Calculations on the neutral point defect Sb_P (site 4 of 4) in In7 P4 Sb3 (P1) (28-atom cell) with r2SCAN meta-GGA yield an average displacement of first-nearest-neighbor atoms away from the defect site of 0.188 angstrom and a maximum atomic displacement in the host lattice of 0.206 angstrom.